| crystal | system | method | remark | result |
|---|---|---|---|---|
| a-TiAlOx (Ti:Al = 79:21) | - | r2SCAN+rVV10 | a learned potential made the glass | mean Born charge (Al) 3.28 e; mean Born charge (O) -2.47 e; mean Born charge (Ti) 5.04 e |
| amorphous Sb27As18Se55 | - | r2SCAN+rVV10 | a learned potential made the glass; this method failed its lab check; its conductivities tend to be low | Allen-Feldman thermal conductivity at 300 K 0.161 W/(m K); thermal diffusivity at 300 K 0.120 mm²/s |
| amorphous zirconium-oxygen (33.3 at.% Zr and 66.7 at.% O) | Al interstitial (Al_i), site-to-site average | HSE06 hybrid DFT | this method failed its lab check; a learned potential made the glass | transition level above valence band (+2/+1) 3.98 eV; transition level below conduction band (+2/+1) 1.22 eV; transition level above valence band (+3/+1) 4.15 eV; transition level below conduction band (+3/+1) 1.06 eV |
| amorphous Zn46In32Ga22 oxide | - | r2SCAN+rVV10 | a learned potential made the glass | harmonic heat capacity (500 K) 0.503 J/(g K); harmonic heat capacity (600 K) 0.517 J/(g K) |
| a-In0.61Si0.21Ga0.11W0.07Ox | - | r2SCAN+rVV10 | a learned potential made the glass | density 5.95 g/cm³ |
| a-Hf-La-Al-O-N (cation ratio Hf:La:Al = 50:34:16, N/(N+O) = 0.21) | - | r2SCAN with HSE06's shift | a learned potential made the glass | calculated Tauc gap 3.985 eV; refractive index at 633 nm 2.160 |
| amorphous Hf58Zr23La19 oxide | - | r2SCAN+rVV10 | a learned potential made the glass | density 7.75 g/cm³ |
| a-Y0.55Zr0.25Al0.2Ox | - | r2SCAN+rVV10 | a learned potential made the glass | density 4.930 g/cm³; Young's modulus 129.068 GPa; mean coordination of the cations 6.022; mean bond length 2.183 Å; formation energy -3.678 eV/atom |